Calculations on Zr5TaRu8Ga2 (P2/m) (+0.8% (100) biaxial strain) with HISS yield a DOS within ~0.4 eV of E_F of 0.235 states/eV per atom. With r2SCAN+D3(BJ), we obtain for W2Re2S5Te3 (P3m1) a DOS within ~0.4 eV of E_F of 0.348 states/eV per atom. With rev-vdW-DF2, we obtain for ordered ZrSe1.5Te0.5 (C2/m) (under uniaxial strain of +1% in the [010] direction) a DOS within ~0.4 eV of E_F of 0.225 states/eV per atom, an E_strained − E_unstrained of 0.527 meV per atom and a uniaxial stress (tension positive) of 0.757 GPa. Calculations on FeBiO4 (I4_1/a) (pressure: 1.5 GPa) with r²SCAN yield a DOS within ~0.4 eV of E_F of 0.246 states/eV per atom, a spin polarization ratio near the Fermi energy of 60.92 % and a maximum atom-resolved spin moment of 2.710 μB.